{"formula": "hexagonal La₂O₃", "sg": "P3̄m1, No. 164", "case": "pair made of interstitial O and H at an interstitial site, charge 0, spin 1/2, about Cs symmetry, nucleus: La with 7 O at 2.32 to 2.68 Å, 2.32 Å from the atom with the most spin", "xc": "HSE06", "remark": "this charge is never the stable one; the isotropic part lacks core polarization", "principal ¹³⁹La hyperfine value (smallest in size) [MHz]": 147, "principal ¹³⁹La hyperfine value (middle in size) [MHz]": 147, "principal ¹³⁹La hyperfine value (largest in size) [MHz]": 209}
{"formula": "the aqueous cleavage of the Si-O bond of SiF3-OSi(OH)3 (a cluster model of SiO2) by H3PO4 with H3O⁺", "case": "3 further explicit waters, etchant at 1 mol/L, its parts already together, a second alternative to the lowest path found, associative path", "xc": "ωB97M-V/C-PCM//B3LYP-D4", "remark": "this method missed its lab check", "Gibbs energy barrier at 25 °C (largest rise from the reactants or any minimum reached first) [kJ/mol]": 62.3}
{"formula": "adsorption structure of TiBr₄ on unterminated cubic TaN(100), distorted", "case": "molecular adsorption, coverage 0.65 nm⁻²", "xc": "vdW-DF2", "remark": "the same calculation in r2SCAN+rVV10 missed its lab check; the clean slab has a lower form in this method; the thin slab distorts; the surface is metastable, as it has a lower form", "adsorption energy (negative if bound) [eV]": -3.54}
{"formula": "a free-standing (-111) film of 6 cation layers cut from monoclinic (P21/c) HfO2", "case": "bare, doped with 2 In for Hf and 1 O vacancy per 44 Å² cell, dopants in the outermost cation layer", "xc": "r2SCAN+rVV10", "remark": "not checked against measurements", "mean effective coordination number of In": 5.35, "mean bond length of In [Å]": 2.173, "mean Bader charge of In [e]": 1.92, "shortest distance from In to In [Å]": 3.34, "shortest distance from In to O vacancy [Å]": 2.18, "mean change in the bond vectors far from the dopants [Å]": 0.01}